DFT results

Compound & Symmetry & System & Functional & Remark & Result \\
\hline
the reaction Rh(CH2CHCH2)(CO)2* → Rh(CH2CCH2)(CO)2* + H* on Si-terminated MnP-type RhSi(011) (axes b < a < c) precovered with 12.6 H per nm² & - & 1.58 nm² cell & harmonic transition-state theory on RPBE//rev-vdW-DF2 & the layer rearranges into a higher form than its reference, and a lower one may exist; the barrier may be too low, as DFT didn't follow the whole path; may be too fast, as any rise to the separated fragments isn't counted; the reactant is unbound in this method, so this means little & log10 of the forward rate constant in s⁻¹ (200 °C) -4.3; log10 of the forward rate constant in s⁻¹ (300 °C) -1.2; log10 of the forward rate constant in s⁻¹ (400 °C) 1.1 \\
gas-phase dissociation La(NH2)(NEtMe)2 → La(NEtMe)2 + NH2 & - & - & r²SCAN-D4//ωB97X-D3(BJ) & not checked against measurements & bond dissociation energy at 0 K 3.83 eV \\
zinc-blende ZnS & - & Zn-site Au, net spin 2 μB at charge +1 and 1 μB at charge 0 & DD-r²SCAN & such values missed their lab check & vertical emission energy if radiative (electron capture at charge +1) 3.22 eV; vertical photoionization energy (electron release from charge 0) 3.75 eV; vertical emission energy if radiative (hole capture at charge 0) 0.19 eV; vertical photoionization energy (hole release from charge +1) 0.71 eV \\
Na adatom on Rh(100) & - & - & transition-state theory on RPBE with r²SCAN+rVV10's prefactor & the same calculation in r2SCAN+rVV10 missed its lab check on barriers & rate per path of hopping in the easiest direction (25 °C) 2.4e+10 s⁻¹; rate per path of hopping in the easiest direction (100 °C) 5.9e+10 s⁻¹ \\
fcc Ir Σ9 (221)[1-10] symmetrical tilt grain boundary containing F & - & substituting for Ir, 1.13 solute atoms per nm² & r²SCAN + Landauer transport & this method missed its lab check on pure metals' clean boundaries; may not be converged & specific resistance added to the clean boundary's 0.020 fΩ m²; specific resistance 0.654 fΩ m²; mean electron reflection probability 56.2 %; Landauer conductance per area 0.8582 ×10¹⁵ S/m² \\
a-Ru$_{72}$Si$_{18}$O$_{10}$ & - & melt-quenched, atoms at rest & PBEsol + Kubo-Greenwood & the same calculation in r2SCAN missed its lab check on glasses; its elements have begun to separate, so it may depend on the cell's size; a learned potential made the glass & residual resistivity 145 μΩ cm \\
a-In–Ga–Zn–O with cation ratio In:Ga:Zn = 2:1:3 & - & Zn atom (bonded to 4 O; 2.78 Å from the defect) at an O vacancy holding two H (charge +2; as one H on metal and a hydroxyl; the missing O was bonded to 3 In and 1 Zn; nearest metals In at 2.1 Å, In at 2.1 Å, Zn at 2.5 Å, In at 2.6 Å and Zn at 3.2 Å) & LAK on r²SCAN geometries & such values missed their lab check; a learned potential made the glass & quadrupole coupling C_Q of ⁶⁷Zn -21.1 MHz \\
NiAl & Pm-3m & randomly placed F atoms on Ni sites, 11.8 per 100 lattice sites, or 24% of the Ni sites, atoms at rest, averaged over directions & PBEsol + Kubo-Greenwood & the lattice partly rebuilt itself on relaxing & residual resistivity 112 μΩ cm; residual resistivity per defect concentration 9.5 μΩ cm per % of sites \\
the aqueous equilibrium [VO2(H3PO4)(H2O)3]⁺ + H3PO4 ⇌ [VO(H2PO4)(H3PO4)(OH)(H2O)2]⁺ + H2O & - & ligand, in any protonation state: phosphate & PBE0-D3(BJ)/SMD//B3LYP-D4 with 12 explicit outer waters & not checked against measurements, and ωB97M-V/SMD's mean absolute error on binding constants is 2.5 log units; a species often fell apart among outer waters & log10 of the equilibrium constant at 25 °C -0.2 \\
non-crystalline In-Ga oxide of metal composition In:Ga = 1:1 & - & O atom (bonded to 2 In and 2 Ga; 2.72 Å from the defect) at interstitial H (charge -1; as a hydroxyl; nearest metals Ga at 2.3 Å, Ga at 2.6 Å, In at 2.6 Å, Ga at 2.7 Å and In at 2.7 Å) & r2SCAN & not checked against measurements; a learned potential made the glass; metals trap two of the electrons, and in HSE06 such forms are almost never as stable as charge +1; includes a lasting rearrangement of the glass; without the cell's charged background, about 0.2 eV higher per unit of positive charge; with the core hole its sign may differ & initial-state O 1s binding-energy shift (relative to its element's mean in the defect-free film) 0.28 eV; initial-state O 1s binding-energy shift (relative to the same atom without the defect) 0.08 eV \\
AlN & - & N-site S adjacent to Al-site Ti, charge 0, spin 1, about C3v symmetry, nucleus: Ti with 4 N at 2.04 to 2.42 Å and 1 S at 2.35 Å, part of the defect and with the most spin & HSE06 & transition-metal guests' couplings missed their lab check; much of the isotropic part may be the PAW potential's error; the orbital term is left out, and may be large & principal ⁴⁷Ti hyperfine value (smallest in size) 18.1 MHz; principal ⁴⁷Ti hyperfine value (middle in size) 36.5 MHz; principal ⁴⁷Ti hyperfine value (largest in size) 36.5 MHz; core-polarization part of the isotropic ⁴⁷Ti hyperfine coupling 41.1 MHz \\
NH$_2$/NH-terminated a-Si$_3$N$_4$ (4.3 NH$_2$ nm⁻², 4.3 NH nm⁻²) & - & etch step (*N)3Si(NH2) + HF(g) + NH3(g) → (*N)2SiF(NH2) + *NH + NH3(g) (HF breaking the Si-N back bond, with NH3 as the proton's relay), at the Si that starts bonded to N at 1.72, N at 1.75, N at 1.77 and N at 1.77 Å, whose 1.77 Å bond breaks, 1.16 nm² cell & HSE06-D3(BJ)//r²SCAN+rVV10 & not checked against measurements; one patch of a glass that a learned potential made; one site of one small amorphous model; the surface is metastable, as it has a lower form & co-adsorption energy of both molecules before reaction (negative if bound) -1.59 eV \\
α-cristobalite SiO2(101) with 4.9 single silanols per nm² & - & band of the antisymmetric Si-C stretch of CH3 bonded to Si (mixed with the rock of CH3 bonded to Si; one mode per cell) at the reacting site before the step O-SiMe3* + GaMe3 → O-GaMe2* + SiMe4 (earlier: SiMe3(NMe2) binds at O-H and loses NMe2 as HNMe2), 1.6 nm² cell & r²SCAN+rVV10 & such values missed their lab check in r2SCAN+rVV10; less sure, as it couples to atoms that were held & harmonic wavenumber 694 cm-1; harmonic wavenumber with D in place of H 558 cm-1 \\
an O vacancy with added H near the interface of monoclinic HfO2(001) on amorphous SiO2 & - & 0.6 Å into the amorphous SiO2 from interface 1 & HISS & one site in one model; the passivant doesn't stay bonded at the defect; a nearby site is lower; a lower state of another sort isn't counted; includes a wider rearrangement of the stack; not checked against measurements & passivation reaction energy (negative if exothermic) exchanging atoms with H2 molecules (Fermi level at mid-gap of monoclinic HfO2) 0.32 eV \\
unmodified TiN (100) surface & - & ordered monolayer of the carboxylic acid C13H23F3O2 (R-COOH → RCOO* + ½ H2, R = 12,12,12-trifluorododecyl) & optB88-vdW on rev-vdW-DF2 geometries & not checked against measurements; a small difference, which magnifies errors & reaction energy per added molecule (on going from 3.20 to 3.74 per nm², negative if favourable) -4.1 eV; reaction energy per added molecule (on going from 3.74 to 4.48 per nm², negative if favourable) -4.3 eV \\
non-crystalline Ga-Zn oxide of metal composition Ga:Zn = 1:2 & - & Zn atom (bonded to 4 O; 3.21 Å from the defect) at an O vacancy holding one H (charge +1; as H on metal; the missing O was bonded to 2 Ga and 1 Zn; nearest metals Zn at 1.9 Å, Ga at 2.0 Å, Ga at 2.4 Å, Zn at 3.2 Å and Ga at 3.3 Å) & r2SCAN & such values missed their lab check; a learned potential made the glass & quadrupole coupling C_Q of ⁶⁷Zn 31.7 MHz; field-gradient asymmetry η 0.10 \\